First-principles data

crystal & system & theory & remark & result \\
\hline
initially bare (1-102) surface of α-Al2O3 after O → 2 F exchange at 8.2 O sites per nm² & removal of one surface atom as AlF3(g), 1.22 nm² supercell & HSE06//r2SCAN+rVV10 & not checked against measurements; a rebuilt layer, which a real surface needn't reach; an upper bound & removal energy at the easiest site found, with any ligands taken from the surface 3.20 eV \\
CH2* → CH* + H* on Rh(100) & - & rev-vdW-DF2 & not checked against measurements & reaction energy relative to isolated adsorbed species, without coadsorbate interactions -0.77 eV \\